First-principles data

Ca2Ru2B2C (space group C2/m) by DFT (r2SCAN) -> elastic modulus c11 206 GPa, elastic modulus c12 43.9 GPa, elastic modulus c13 59.2 GPa, elastic modulus c22 154 GPa, elastic modulus c23 46.8 GPa, elastic modulus c33 136 GPa
Ba2AuIn3 (space group Cm) by DFT (r2SCAN) -> elastic modulus c46 6.5 GPa
Sc2Ir4GaSi3 (space group P-4m2) by DFT (r2SCAN) -> elastic modulus c11 241 GPa, elastic modulus c12 176 GPa, elastic modulus c13 164 GPa, elastic modulus c33 269 GPa, elastic modulus c44 37.0 GPa, elastic modulus c66 75.3 GPa
La2Cu (space group I4/mmm) by DFT (r2SCAN) -> elastic modulus c11 75.3 GPa, elastic modulus c12 26.4 GPa, elastic modulus c13 26.4 GPa, elastic modulus c33 57.8 GPa, elastic modulus c44 22.4 GPa, elastic modulus c66 15.6 GPa
AgTi3S6 (space group P-31c) by DFT (r2SCAN) -> elastic modulus c11 145 GPa, elastic modulus c12 37.0 GPa, elastic modulus c13 23.4 GPa, elastic modulus c33 61.0 GPa, elastic modulus c44 11.6 GPa, elastic modulus c15 1.0 GPa
KNa2P3O6N3H3·2H2O (space group P-1) by DFT (r2SCAN) -> elastic modulus c45 -0.8 GPa, elastic modulus c46 -0.9 GPa, elastic modulus c56 -5.3 GPa
Mn3SiC (space group Cmcm) by DFT (r2SCAN) -> elastic modulus c11 255 GPa, elastic modulus c12 162 GPa, elastic modulus c13 146 GPa, elastic modulus c22 240 GPa, elastic modulus c23 127 GPa, elastic modulus c33 321 GPa
CrRuZn2 (space group P4mm) by DFT (r2SCAN) -> elastic modulus c11 210 GPa, elastic modulus c12 108 GPa, elastic modulus c13 129 GPa, elastic modulus c33 178 GPa, elastic modulus c44 109 GPa, elastic modulus c66 123 GPa
V3Al2N (space group P4_132) by DFT (r2SCAN) -> elastic modulus c11 369 GPa, elastic modulus c12 127 GPa, elastic modulus c44 141 GPa
MgPSe2S (space group C2/m) by r2SCAN+rVV10 -> elastic modulus c11 99.1 GPa, elastic modulus c12 27.4 GPa, elastic modulus c13 5.5 GPa, elastic modulus c22 95.9 GPa, elastic modulus c23 8.6 GPa, elastic modulus c33 31.4 GPa
AgCrF4 (space group P21/c) by r2SCAN+U -> elastic modulus c44 59.9 GPa, elastic modulus c55 16.3 GPa, elastic modulus c66 37.1 GPa, elastic modulus c15 14.9 GPa, elastic modulus c25 11.3 GPa, elastic modulus c35 18.7 GPa
FeSn2F6 (space group P-1) by r2SCAN+U+rVV10 -> elastic modulus c44 26.2 GPa, elastic modulus c55 11.7 GPa, elastic modulus c66 11.5 GPa, elastic modulus c14 1.6 GPa, elastic modulus c15 0.2 GPa, elastic modulus c16 -0.6 GPa
ScP5 (space group P2_1/m) by DFT (r2SCAN) -> elastic modulus c44 45.4 GPa, elastic modulus c55 50.3 GPa, elastic modulus c66 44.7 GPa, elastic modulus c15 -8.3 GPa, elastic modulus c25 5.4 GPa, elastic modulus c35 -12.9 GPa
C14H8Ag2N8 (space group P-1) by r2SCAN+rVV10 -> elastic modulus c44 23.6 GPa, elastic modulus c55 4.4 GPa, elastic modulus c66 5.6 GPa, elastic modulus c14 2.6 GPa, elastic modulus c15 0.1 GPa, elastic modulus c16 -3.9 GPa
ZrRhPtAu (space group Pmmm) by DFT (r2SCAN) -> elastic modulus c44 113 GPa, elastic modulus c55 120 GPa, elastic modulus c66 118 GPa
BaZr(AsO4)2 (space group P-3) by DFT (r2SCAN) -> elastic modulus c15 -0.9 GPa
Y2Al3Ge (space group Pmm2) by DFT (r2SCAN) -> elastic modulus c44 61.2 GPa, elastic modulus c55 61.2 GPa, elastic modulus c66 61.7 GPa
Zn5Al2 (space group P4/mbm) by DFT (r2SCAN) -> elastic modulus c11 114 GPa, elastic modulus c12 90.7 GPa, elastic modulus c13 60.0 GPa, elastic modulus c33 74.5 GPa, elastic modulus c44 25.5 GPa, elastic modulus c66 33.0 GPa
InTe3 (space group Cmcm) by r2SCAN+rVV10 -> elastic modulus c44 12.1 GPa, elastic modulus c55 38.4 GPa, elastic modulus c66 6.0 GPa
LaNbPt2Sn2 (space group Pmn2_1) by DFT (r2SCAN) -> elastic modulus c44 36.5 GPa, elastic modulus c55 52.8 GPa, elastic modulus c66 51.8 GPa
Au2SnF8 (space group P-1) by r2SCAN+rVV10 -> elastic modulus c11 72.8 GPa, elastic modulus c12 23.8 GPa, elastic modulus c13 29.9 GPa, elastic modulus c22 40.6 GPa, elastic modulus c23 27.0 GPa, elastic modulus c33 50.1 GPa
Ti4GaAl5 (space group P4/m) by DFT (r2SCAN) -> elastic modulus c11 220 GPa, elastic modulus c12 64.1 GPa, elastic modulus c13 79.3 GPa, elastic modulus c33 193 GPa, elastic modulus c44 119 GPa, elastic modulus c66 74.4 GPa
K3TcO2(CN)4 (space group P-1) by DFT (r2SCAN) -> elastic modulus c45 0.0 GPa, elastic modulus c46 0.1 GPa, elastic modulus c56 1.1 GPa
TiVCo (space group Cmcm) by DFT (r2SCAN) -> elastic modulus c11 299 GPa, elastic modulus c12 101 GPa, elastic modulus c13 117 GPa, elastic modulus c22 287 GPa, elastic modulus c23 112 GPa, elastic modulus c33 286 GPa